First-principles data

When cubic cobalt monoaluminide (CoAl) (space group Pm-3m) (using the RhAl cell parameters) is calculated with r2SCAN meta-GGA, the density of states within about 0.2 eV of the Fermi level is 0.568 states/eV per atom, the mean Fermi velocity is 4.133 10⁵ m/s and the largest spin moment on one atom is 0.483 μB.